crystal & space group & case & method & remark & surface energy σ [J/m²] \\
\hline
SrSnS$_{2}$ & P2$_{1}$/m, No. 11 & (110) surface plane, film thickness 8.8 Å & PBEsol & - & 0.31 \\
Cd$_{3}$Hg$_{2}$S$_{4}$Se & I$\bar{4}$m2, No. 119 & (100) surface plane, film thickness 6.3 Å & LDA & doubtful: it includes the strain energy of another functional's geometry & 0.47 \\
LaRuIn4 & Pmma & (001) surface, 14.8 Å film & PBEsol & - & 1.01 \\
LiAuS2 & C2/m & (100) surface, 6.7 Å film & PBEsol & - & 0.23 \\
CsHg2InSe4 & I222 & (100) surface, 13.7 Å film & r2SCAN & - & 0.34 \\
LaRhIn$_{2}$ & Cmcm, No. 63 & (001) surface plane, film thickness 4.0 Å & r2SCAN & - & 1.24 \\
Ba$_{2}$Ag$_{6}$In & P$\bar{3}$m1, No. 164 & (10$\bar{1}$0) surface plane, film thickness 10.9 Å & PBEsol & - & 0.57 \\
La$_{2}$Pd$_{6}$In & P$\bar{3}$m1, No. 164 & (10$\bar{1}$1) surface plane, film thickness 7.7 Å & HSE06 & doubtful: it includes the strain energy of another functional's geometry & 1.02 \\
LaCoBN & P4/nmm, No. 129 & (100) surface plane, film thickness 9.2 Å & PBEsol & - & 2.00 \\
Y$_{4}$Ag$_{2}$InGa & R$\bar{3}$m, No. 166 & (11$\bar{2}$0) surface plane, film thickness 12.8 Å & LDA & doubtful: it includes the strain energy of another functional's geometry & 1.21 \\
TaGe & P213 & (001) surface, 12.7 Å film & SevenNet-l3i5 (machine-learned potential) & - & 1.53 \\
FeAu$_{4}$ & I4/mmm, No. 139 & (101) surface plane, film thickness 8.4 Å & PET-OMat-S (machine-learned potential) & - & 0.99 \\
MgHfPtPd & F$\bar{4}$3m, No. 216 & (110) surface plane, film thickness 4.6 Å & HISS & doubtful: it includes the strain energy of another functional's geometry & 1.47 \\
CuSnSbSe3 & P21/m & (110) surface, 10.7 Å film & HISS & doubtful: it includes the strain energy of another functional's geometry & 0.07 \\
Ta3NbC2N2 & P-6m2 & (11-20) surface, 4.5 Å film & N12 & doubtful: it includes the strain energy of another functional's geometry & 3.05 \\
Zr2AuAl2 & P4/mbm & (100) surface, 9.8 Å film & PET-OMat-S (machine-learned potential) & - & 1.70 \\